Relaxed structures from a DFT study of interstitial Na at the threading screw (c-type) dislocation in GaN (P63mc)

They can include metastable forms and reference structures, such as a clean host or a free molecule. Learned potentials proposed many of the starting structures, and made any amorphous part.

The defect in the dipole's cell (Ga336N336Na, charge -2, net moment 0.2 μB), relaxed in r2SCAN:
673
Lattice="17.5781 -19.2567 2.5678 20.6375 19.2567 -2.5087 0 0 10.3674" pbc="T T T"
N 16.974 10.513 -1.358
N 15.391 13.269 -1.43
N 20.152 10.533 -1.251
N 23.315 10.566 -1.295
N 24.892 13.345 -1.285
N 18.572 13.275 -1.219
N 21.729 13.317 -1.168
N 20.128 16.07 -0.97
N 23.292 16.097 -0.996
Ga 13.751 8.682 -0.934
Ga 26.499 8.774 -0.852
Ga 15.35 11.429 -0.827
Ga 15.346 5.938 -0.666
Ga 16.944 8.686 -0.695
Ga 23.326 8.731 -0.652
Ga 24.916 11.496 -0.718
Ga 24.913 5.998 -0.647
Ga 20.14 8.702 -0.599
Ga 18.546 11.431 -0.636
Ga 21.732 11.465 -0.598
Ga 16.957 14.162 -0.619
Ga 18.545 5.953 -0.51
Ga 21.736 5.971 -0.501
Ga 20.131 14.2 -0.479
Ga 23.318 14.228 -0.511
N 4.234 3.238 -0.251
Ga 16.959 3.207 -0.326
Ga 20.152 3.219 -0.273
Ga 23.335 3.24 -0.33
Ga 18.522 16.942 -0.282
Ga 21.703 16.965 -0.239
Ga 12.198 0.467 0.027
Ga 15.389 0.468 -0.003
Ga 18.577 0.47 0.008
Ga 21.752 0.481 0.014
Ga 24.904 0.51 -0.018
N 7.481 3.225 0.052
N 9.257 0.387 0.235
Ga 2.618 2.288 0.232
N 32.854 3.273 0.161
Ga 17.015 -2.277 0.331
Ga 23.39 -2.265 0.37
Ga 5.815 2.286 0.351
Ga 34.459 2.264 0.416
Ga 13.829 -2.273 0.493
N 9.044 5.938 0.493
Ga 26.567 -2.249 0.577
N 31.238 5.995 0.551
Ga 31.257 2.243 0.712
N 10.614 8.679 0.679
Ga 24.981 -5.028 0.762
N 8.945 -3.129 0.787
N 10.731 3.208 0.797
N 29.597 3.243 0.774
N 29.656 8.754 0.782
N 7.427 -5.901 0.936
Ga 12.246 -5.003 0.927
Ga 10.634 -2.23 0.948
Ga 9.042 2.383 0.861
Ga 7.385 5.024 0.867
Ga 32.883 5.062 0.947
N 12.221 5.929 0.96
N 28.061 5.993 1.002
N 13.793 8.671 1.021
Ga 28.143 -5.046 1.143
N 31.41 -3.207 1.071
Ga 8.978 7.763 1.139
N 26.481 8.75 1.102
N 15.396 11.399 1.125
Ga 10.651 -7.741 1.171
N 24.897 11.506 1.237
N 5.809 -3.152 1.32
N 15.375 5.904 1.291
N 24.909 5.956 1.308
N 16.97 8.662 1.259
N 23.318 8.718 1.302
N 18.573 11.414 1.316
N 17.02 14.118 1.331
Ga 29.741 -7.811 1.417
Ga 9.062 -4.965 1.38
N 34.572 -3.234 1.442
Ga 29.713 -2.298 1.423
N 13.805 3.127 1.435
N 26.518 3.168 1.381
Ga 10.579 5.015 1.381
Ga 29.714 5.05 1.409
N 18.559 5.919 1.445
N 20.149 8.683 1.354
N 21.732 11.47 1.355
N 23.311 14.255 1.443
Ga 7.472 -7.743 1.523
N 21.739 5.937 1.453
Ga 12.161 7.769 1.522
N 20.149 14.218 1.475
Ga 31.334 -5.062 1.638
N 16.98 3.157 1.63
N 23.345 3.179 1.626
Ga 28.112 7.828 1.597
Ga 13.756 10.51 1.621
N 7.158 -0.364 1.667
N 28.217 0.335 1.663
N 20.164 3.172 1.683
Ga 26.521 10.582 1.741
N 18.561 16.969 1.676
N 21.719 17.002 1.716
Ga 5.872 -5.016 1.794
N 1.026 -0.409 1.842
N 4.159 -0.385 1.804
Ga 15.349 7.765 1.827
Ga 15.375 13.219 1.796
Ga 7.395 -2.244 1.894
N 32.986 -0.479 1.879
N 36.091 -0.424 1.88
N 24.971 0.409 1.944
Ga 28.174 2.286 1.883
Ga 13.752 5.016 1.861
Ga 26.539 5.051 1.858
Ga 24.935 7.81 1.874
Ga 16.957 10.5 1.873
Ga 23.339 10.556 1.936
Ga 24.929 13.326 1.944
N 29.457 -0.404 2.007
N 12.251 0.28 1.984
N 15.418 0.391 1.953
N 18.595 0.415 1.964
N 21.779 0.422 1.971
Ga 18.551 7.774 1.992
Ga 21.748 7.791 2.01
Ga 20.156 10.518 1.983
Ga 18.575 13.226 2.018
Ga 32.954 -2.394 2.078
Ga 12.231 2.214 2.055
Ga 16.954 5.031 2.094
Ga 23.349 5.053 2.101
Ga 21.743 13.293 2.062
Ga 4.245 -2.273 2.187
N 2.604 2.354 2.189
Ga 20.154 5.042 2.167
Ga 23.323 16.06 2.232
N 15.389 -16.024 2.321
N 18.597 -16.022 2.255
N 17.022 -2.334 2.285
N 20.212 -2.326 2.262
N 23.408 -2.328 2.329
Ga 8.804 0.348 2.311
Ga 15.386 2.285 2.318
Ga 24.962 2.31 2.292
N 5.79 2.383 2.301
Ga 20.141 16.028 2.256
N 13.842 -2.359 2.444
Ga 18.573 2.296 2.399
Ga 21.766 2.305 2.401
N 34.434 2.342 2.381
N 16.995 -13.284 2.525
N 20.202 -13.286 2.517
N 18.618 -5.066 2.491
N 21.809 -5.067 2.528
Ga 31.331 0.355 2.533
N 18.605 -10.545 2.619
N 17.017 -7.801 2.646
N 20.211 -7.807 2.62
N 15.424 -5.072 2.599
N 26.627 -2.375 2.555
Ga 2.596 0.464 2.586
Ga 5.712 0.478 2.585
Ga 37.657 0.452 2.648
N 13.805 -13.253 2.714
N 23.413 -13.299 2.688
N 21.807 -10.552 2.685
N 15.412 -10.529 2.715
N 23.405 -7.814 2.747
N 24.998 -5.073 2.718
Ga 17.011 -0.451 2.705
Ga 26.567 -0.452 2.712
Ga 20.19 -0.445 2.704
Ga 23.377 -0.436 2.725
Ga 34.517 0.442 2.654
Ga 17.001 -16.973 2.804
N 13.818 -7.798 2.821
Ga 13.848 -0.457 2.762
N 8.952 2.27 2.818
N 31.231 2.264 2.786
N 7.413 5.057 2.82
N 25.004 -10.573 2.906
N 12.235 -5.079 2.879
N 10.68 -2.416 2.908
N 32.835 5.075 2.89
N 12.205 -10.512 2.955
N 26.584 -7.847 3.013
Ga 18.621 -3.197 2.983
Ga 21.804 -3.193 3.009
Ga 4.188 3.212 2.977
Ga 18.597 -14.222 3.072
Ga 21.782 -14.225 3.149
N 10.611 -7.752 3.128
N 28.161 -5.17 3.095
Ga 15.449 -3.202 3.079
Ga 10.717 -0.529 3.113
N 9.024 7.757 3.097
Ga 15.411 -14.225 3.161
Ga 20.195 -11.469 3.247
Ga 17.032 -5.951 3.217
Ga 20.209 -5.952 3.184
Ga 24.988 -3.185 3.165
Ga 17.013 -11.467 3.259
Ga 18.613 -8.71 3.268
Ga 21.791 -8.714 3.322
Ga 23.382 -5.954 3.3
N 9.01 -4.979 3.34
N 29.84 -2.708 3.328
Ga 7.367 3.177 3.267
Ga 32.819 3.174 3.317
N 10.624 4.969 3.342
Ga 23.374 -11.481 3.4
Ga 13.834 -11.441 3.433
Ga 15.435 -8.701 3.368
N 29.781 -7.842 3.372
Ga 13.857 -5.958 3.404
Ga 12.304 -3.228 3.379
N 29.651 5.014 3.365
Ga 24.959 -8.739 3.527
N 7.432 -7.738 3.48
N 12.204 7.74 3.48
N 28.073 7.808 3.548
Ga 12.241 -8.683 3.604
Ga 26.525 -6.009 3.583
N 31.415 -5.154 3.584
Ga 28.116 -3.35 3.645
N 13.791 10.507 3.578
Ga 10.651 -11.442 3.735
Ga 10.656 -5.916 3.749
Ga 8.975 5.916 3.718
N 26.489 10.576 3.694
Ga 28.143 -8.74 3.847
N 5.843 -4.971 3.752
N 28.011 2.233 3.846
N 13.799 4.978 3.819
N 26.478 5.034 3.811
Ga 31.283 5.961 3.784
N 15.381 7.75 3.782
N 24.904 7.801 3.827
N 16.973 10.515 3.826
N 15.384 13.271 3.751
Ga 9.064 -8.674 3.935
N 7.426 -2.165 3.853
Ga 29.561 -0.938 3.917
N 18.561 7.767 3.945
Ga 10.569 8.683 3.908
N 20.152 10.533 3.935
N 23.32 10.558 3.889
N 24.896 13.335 3.899
Ga 29.742 -6.008 3.99
Ga 9.079 -3.153 3.992
N 33.078 -2.53 3.99
N 12.245 2.174 3.999
Ga 10.565 3.135 3.993
Ga 29.703 3.164 4.014
N 16.974 5.004 4.048
N 21.736 7.785 3.962
Ga 29.701 8.738 4.009
N 18.563 13.28 3.972
N 21.73 13.314 4.016
N 4.253 -2.228 4.142
N 20.15 5.021 4.12
N 23.319 5.034 4.053
Ga 7.478 -5.915 4.163
N 24.897 2.278 4.244
Ga 12.153 5.921 4.188
Ga 28.118 5.972 4.213
Ga 13.75 8.682 4.25
N 20.125 16.068 4.211
N 23.291 16.094 4.188
Ga 31.365 -3.344 4.315
N 31.337 -0.364 4.315
N 15.391 2.244 4.271
Ga 26.522 8.738 4.326
N 18.57 2.262 4.353
N 21.743 2.273 4.354
Ga 15.347 11.431 4.355
Ga 5.894 -3.167 4.545
N 2.641 0.504 4.538
N 5.843 0.537 4.517
Ga 15.347 5.938 4.518
Ga 24.937 5.981 4.536
Ga 16.945 8.686 4.489
Ga 23.336 8.723 4.531
Ga 24.924 11.483 4.464
N 34.519 0.481 4.592
N 37.679 0.494 4.604
Ga 26.54 3.24 4.605
Ga 20.143 8.701 4.586
Ga 18.543 11.433 4.551
Ga 21.735 11.462 4.586
Ga 16.94 14.166 4.581
Ga 34.599 -3.368 4.707
N 13.78 -0.506 4.718
N 16.984 -0.489 4.66
N 20.166 -0.482 4.658
N 23.32 -0.483 4.678
N 26.393 -0.502 4.673
Ga 13.747 3.193 4.658
Ga 18.548 5.952 4.674
Ga 21.744 5.968 4.682
Ga 20.13 14.199 4.705
Ga 23.32 14.224 4.673
N 16.99 -16.912 4.764
Ga 33.093 -0.782 4.845
N 18.605 -3.223 4.938
Ga 7.501 -0.4 4.905
Ga 28.024 0.481 4.867
N 4.232 3.24 4.934
Ga 16.961 3.207 4.857
Ga 20.156 3.219 4.911
Ga 23.345 3.236 4.852
Ga 18.515 16.929 4.901
Ga 21.699 16.962 4.947
N 18.593 -14.173 5.026
N 15.398 -3.225 5.035
N 21.806 -3.226 4.966
Ga 4.252 -0.445 5.038
N 15.395 -14.18 5.117
N 21.789 -14.168 5.102
N 20.212 -5.965 5.139
N 25.009 -3.233 5.126
Ga 1.054 -0.461 5.072
Ga 36.1 -0.484 5.108
N 10.461 -0.402 5.094
N 17.001 -11.439 5.213
N 20.201 -11.439 5.2
N 18.608 -8.701 5.221
N 17.009 -5.959 5.171
Ga 12.198 0.465 5.211
Ga 15.389 0.468 5.181
Ga 18.576 0.47 5.192
Ga 21.749 0.481 5.2
Ga 24.894 0.509 5.17
N 7.481 3.228 5.237
N 15.405 -8.691 5.32
N 21.809 -8.71 5.276
N 23.414 -5.973 5.257
N 12.168 -3.195 5.341
N 32.78 3.349 5.294
N 23.401 -11.457 5.353
N 13.801 -11.428 5.384
N 13.798 -5.949 5.36
N 9.257 0.387 5.419
Ga 2.614 2.29 5.416
Ga 18.584 -16.051 5.485
N 25.005 -8.734 5.484
N 26.603 -5.989 5.542
Ga 17.013 -2.279 5.515
Ga 20.202 -2.277 5.49
Ga 5.815 2.288 5.535
Ga 15.392 -16.064 5.563
N 12.2 -8.682 5.56
N 28.217 -3.227 5.614
Ga 23.387 -2.267 5.556
Ga 34.373 2.294 5.604
Ga 20.184 -13.297 5.746
N 10.606 -11.445 5.693
N 10.591 -5.918 5.708
Ga 18.616 -5.029 5.721
Ga 13.829 -2.275 5.677
N 9.045 5.944 5.677
N 31.214 6.032 5.742
Ga 17.001 -13.301 5.755
Ga 18.603 -10.543 5.85
N 28.192 -8.748 5.805
Ga 15.431 -5.028 5.829
Ga 21.8 -5.03 5.758
Ga 26.561 -2.25 5.762
Ga 13.824 -13.292 5.93
Ga 23.368 -13.309 5.916
Ga 15.423 -10.534 5.943
Ga 21.787 -10.547 5.915
N 9.02 -8.68 5.891
Ga 17.022 -7.782 5.877
Ga 20.204 -7.787 5.851
N 29.782 -5.988 5.949
Ga 24.977 -5.029 5.949
N 10.617 8.692 5.864
Ga 23.387 -7.793 5.977
N 8.944 -3.134 5.971
Ga 31.033 0.396 5.993
Ga 9.043 2.385 6.046
N 10.731 3.211 5.981
N 29.476 3.386 5.953
N 29.645 8.773 5.965
Ga 24.972 -10.567 6.137
Ga 13.835 -7.775 6.052
N 7.429 -5.911 6.119
Ga 12.245 -5.008 6.111
Ga 10.633 -2.233 6.132
Ga 7.387 5.027 6.051
Ga 32.889 5.123 6.105
N 12.221 5.934 6.144
Ga 12.236 -10.526 6.181
Ga 26.561 -7.807 6.247
N 28.007 6.053 6.159
N 13.793 8.683 6.205
Ga 28.14 -5.037 6.337
N 31.347 -3.208 6.256
Ga 31.204 2.638 6.345
Ga 8.982 7.771 6.323
N 26.46 8.773 6.278
N 15.392 11.426 6.309
Ga 10.65 -7.752 6.355
N 16.967 8.673 6.442
N 24.888 11.515 6.418
N 5.809 -3.156 6.503
N 15.375 5.909 6.475
N 24.895 5.968 6.49
N 20.141 8.695 6.538
N 23.309 8.726 6.484
N 18.557 11.445 6.502
N 21.724 11.477 6.538
N 16.981 14.201 6.53
Ga 29.736 -7.813 6.601
Ga 9.062 -4.97 6.563
N 13.806 3.13 6.619
N 26.49 3.19 6.56
Ga 10.579 5.018 6.565
Ga 29.651 5.159 6.617
N 18.556 5.924 6.628
N 21.732 5.943 6.636
N 23.304 14.259 6.627
Ga 7.476 -7.755 6.706
N 34.538 -3.229 6.66
Ga 29.695 -2.287 6.685
Ga 12.162 7.776 6.706
N 20.14 14.229 6.658
Ga 31.325 -5.064 6.809
N 32.904 -0.486 6.781
N 7.157 -0.367 6.85
N 28.224 0.377 6.825
N 16.98 3.159 6.814
N 23.338 3.184 6.808
Ga 28.088 7.865 6.779
Ga 13.757 10.523 6.805
N 20.162 3.174 6.866
Ga 26.511 10.596 6.923
N 18.556 16.989 6.852
N 21.711 17.003 6.9
Ga 5.874 -5.021 6.978
N 1.02 -0.41 7.027
N 4.157 -0.387 6.988
Ga 13.752 5.019 7.045
Ga 26.525 5.073 7.043
Ga 15.347 7.771 7.01
Ga 15.365 13.247 6.987
Ga 7.394 -2.246 7.078
N 36.09 -0.434 7.063
N 29.522 -0.325 7.07
N 15.419 0.392 7.137
N 18.597 0.416 7.148
N 24.987 0.418 7.133
Ga 28.151 2.337 7.082
Ga 24.926 7.821 7.056
Ga 16.951 10.514 7.057
Ga 23.332 10.563 7.119
Ga 24.923 13.332 7.127
Ga 32.893 -2.319 7.245
N 12.252 0.282 7.167
N 21.784 0.424 7.156
Ga 12.231 2.216 7.238
Ga 18.547 7.781 7.176
Ga 21.741 7.799 7.192
Ga 20.144 10.535 7.165
Ga 18.548 13.27 7.199
Ga 21.732 13.3 7.245
Ga 16.953 5.034 7.278
Ga 20.15 5.045 7.35
Ga 23.342 5.058 7.283
N 18.588 -16.023 7.442
Ga 4.244 -2.275 7.371
N 20.217 -2.325 7.446
N 2.599 2.353 7.372
Ga 20.124 16.037 7.442
Ga 23.317 16.062 7.416
N 15.358 -16.029 7.525
N 17.024 -2.333 7.469
N 23.42 -2.324 7.514
Ga 8.803 0.348 7.494
Ga 15.386 2.286 7.501
Ga 24.955 2.32 7.477
N 5.789 2.381 7.484
N 13.842 -2.358 7.628
Ga 18.572 2.298 7.583
Ga 21.763 2.307 7.584
N 34.364 2.34 7.574
N 16.993 -13.283 7.709
N 20.201 -13.285 7.701
N 18.621 -5.064 7.674
N 21.816 -5.064 7.713
N 26.655 -2.342 7.742
N 18.606 -10.544 7.803
N 17.02 -7.797 7.828
N 20.214 -7.805 7.804
N 15.426 -5.07 7.782
Ga 34.49 0.387 7.766
Ga 2.593 0.463 7.77
Ga 5.711 0.476 7.768
Ga 37.653 0.451 7.84
N 23.415 -13.294 7.873
N 13.811 -13.226 7.881
N 15.416 -10.521 7.894
N 21.81 -10.549 7.869
N 23.413 -7.805 7.931
N 25.013 -5.056 7.904
Ga 13.849 -0.456 7.945
Ga 17.012 -0.45 7.889
Ga 20.194 -0.444 7.888
Ga 23.387 -0.432 7.908
Ga 26.597 -0.43 7.909
Ga 16.984 -16.973 7.989
N 13.818 -7.794 8.004
N 8.951 2.27 8.001
N 7.413 5.057 8.004
N 25.011 -10.559 8.092
N 12.203 -10.501 8.137
N 12.235 -5.076 8.062
N 10.679 -2.415 8.091
N 32.887 5.251 8.059
N 26.602 -7.809 8.202
Ga 18.624 -3.195 8.166
Ga 21.812 -3.189 8.193
N 31.149 2.896 8.217
Ga 4.186 3.21 8.159
Ga 15.403 -14.218 8.342
Ga 18.595 -14.221 8.254
Ga 21.783 -14.222 8.332
N 10.609 -7.746 8.311
N 28.211 -5.059 8.295
Ga 15.45 -3.2 8.262
Ga 25.014 -3.169 8.348
Ga 10.717 -0.527 8.296
Na 32.06 0.949 8.276
N 9.026 7.758 8.28
Ga 17.013 -11.464 8.442
Ga 20.197 -11.467 8.43
Ga 17.035 -5.948 8.4
Ga 20.214 -5.949 8.368
Ga 7.366 3.176 8.45
Ga 15.439 -8.694 8.548
Ga 18.616 -8.708 8.451
Ga 21.797 -8.709 8.506
Ga 23.396 -5.945 8.484
N 9.008 -4.976 8.523
N 10.625 4.97 8.525
Ga 23.379 -11.473 8.583
Ga 13.839 -11.421 8.612
N 29.786 -7.812 8.558
Ga 13.858 -5.954 8.587
Ga 12.305 -3.225 8.562
N 29.943 -2.407 8.644
Ga 32.875 3.432 8.601
N 29.555 5.216 8.564
Ga 24.974 -8.718 8.71
N 7.426 -7.73 8.663
N 12.204 7.741 8.663
N 28.038 7.881 8.734
Ga 12.241 -8.673 8.788
Ga 26.566 -5.954 8.762
N 31.418 -5.09 8.763
N 13.794 10.508 8.76
Ga 10.645 -11.412 8.925
Ga 10.656 -5.911 8.932
N 5.839 -4.968 8.935
Ga 28.218 -3.211 8.855
Ga 8.975 5.917 8.901
N 26.476 10.604 8.878
Ga 28.151 -8.724 9.032
N 7.425 -2.164 9.037
N 27.98 2.32 9.022
N 13.799 4.979 9.002
N 26.451 5.073 9
Ga 31.267 6.016 8.958
N 15.381 7.75 8.965
N 24.892 7.818 9.011
Ga 9.059 -8.66 9.12
Ga 29.881 -0.498 9.123
N 18.559 7.767 9.128
N 21.731 7.787 9.144
Ga 10.571 8.684 9.091
Ga 29.755 -5.974 9.176
Ga 9.079 -3.15 9.175
N 33 -2.248 9.211
N 12.245 2.175 9.181
Ga 10.565 3.135 9.176
Ga 29.606 3.376 9.197
N 16.972 5.005 9.232
N 23.307 5.038 9.237
Ga 29.692 8.765 9.192
Ga 7.475 -5.909 9.348
N 4.249 -2.227 9.326
N 20.145 5.021 9.303
N 24.884 2.286 9.43
Ga 12.153 5.921 9.371
Ga 28.058 6.065 9.417
Ga 31.402 -3.289 9.507
N 15.39 2.245 9.455
N 18.568 2.263 9.536
N 21.737 2.273 9.538
Ga 5.891 -3.165 9.729
N 2.636 0.503 9.722
N 5.841 0.536 9.7
N 16.985 -0.487 9.843
N 20.168 -0.481 9.841
N 34.473 0.476 9.762
N 37.666 0.494 9.791
Ga 13.746 3.194 9.842
Ga 26.511 3.269 9.787
N 16.976 -16.915 9.947
Ga 34.526 -3.24 9.861
N 13.78 -0.504 9.901
N 23.327 -0.48 9.859
N 26.422 -0.486 9.867
Ga 28.06 0.505 10.044
N 18.607 -3.221 10.121
N 21.809 -3.224 10.149
Ga 7.5 -0.399 10.089
N 18.595 -14.174 10.209
N 15.399 -3.222 10.217
Ga 4.249 -0.445 10.222
N 31.273 0.428 10.204
N 15.395 -14.174 10.299
N 21.79 -14.168 10.285
N 20.214 -5.963 10.322
N 25.016 -3.228 10.308
Ga 1.046 -0.461 10.255
Ga 32.898 -0.521 10.311
Ga 36.068 -0.477 10.287
N 10.461 -0.401 10.277
N 17.005 -11.436 10.397
N 20.203 -11.44 10.383
N 18.611 -8.699 10.404
N 17.013 -5.952 10.353
N 23.417 -5.971 10.44
N 23.403 -11.456 10.536
N 15.415 -8.671 10.502
N 21.812 -8.709 10.459
N 13.801 -5.941 10.543
N 12.169 -3.191 10.524
N 13.824 -11.371 10.565
Ga 15.37 -16.07 10.728
Ga 18.577 -16.052 10.667
N 12.202 -8.663 10.743
N 25.008 -8.732 10.665
N 26.609 -5.984 10.718
Ga 20.204 -2.276 10.673
N 28.232 -3.22 10.797
Ga 17.006 -13.302 10.936
Ga 20.185 -13.298 10.93
N 10.603 -11.391 10.879
N 10.591 -5.909 10.891
Ga 18.619 -5.025 10.905
Ga 21.802 -5.029 10.941
Ga 18.607 -10.541 11.033
N 28.196 -8.744 10.989
Ga 20.207 -7.786 11.034
Ga 15.433 -5.024 11.013
Ga 23.368 -13.309 11.099
Ga 13.874 -13.214 11.126
Ga 15.443 -10.506 11.13
Ga 21.789 -10.547 11.098
N 9.016 -8.656 11.075
Ga 17.029 -7.771 11.061
N 29.797 -5.979 11.133
Ga 13.839 -7.765 11.235
Ga 23.389 -7.793 11.16
Ga 24.973 -10.566 11.319
Ga 12.243 -10.503 11.366
Ga 26.562 -7.806 11.426
